DFT results

According to mBJ, In4AlSbAs4 (space group Cm) has a calculated energy band gap of 0.77 eV.

According to mBJ, Li2TiWO6 (space group R3) (-2.4% uniaxial deformation along [0001]) has a calculated energy band gap of 3.68 eV.

At the DFT (LDA) level, WTeO6 (space group P4/mmm) (pressure: 5 GPa) shows a calculated energy band gap of 0.00 eV.

According to HSE06@PBE, In2Al2S3Se (space group Pm) ((010) biaxial strain, ε = -1.5%) has a calculated energy band gap of 2.05 eV.

At the HSE06@PBE level, Zn2Ta2O7 (space group Fd-3m) shows a calculated energy band gap of 3.20 eV.

At the WC level, Si3CGe2 (space group P3m1) shows a calculated energy band gap of 0.00 eV.

At the LDA (VWN) level, PdCd3 (space group Pm-3m) shows a calculated energy band gap of 0.00 eV.

At the DFT (r2SCAN) level, Ge3Si (space group C2/m) (+2% uniaxial deformation along [001]) shows a calculated energy band gap of 0.42 eV.

According to hybrid DFT (HSE06), Al3NPAs (space group P3m1) (-2.4% biaxial strain parallel to (0001), zero out-of-plane strain) has a calculated energy band gap of 0.00 eV.

According to HSE06@PBE, IF3 (space group Cmc21) (+1.5% shear strain between [001] and [010]) has a calculated energy band gap of 3.21 eV.

At the HSE06@PBE level, Cd2ZnTe3 (space group I-4m2) shows a calculated energy band gap of 1.61 eV.

According to GLLB-SC, scandium fluoride (ScF3) (space group R-3c) has a calculated energy band gap of 10.95 eV.